ordered Cd₀.₂Zn₀.₈S₀.₄Te₀.₆ (Cm); LAK; calculated direct gap Eg,dir 1.669 eV
ordered In₀.₂₅Sc₀.₇₅N (R3m), (0001) plane strained biaxially by +3.6%; GGA-PBEsol; calculated direct gap Eg,dir 1.766 eV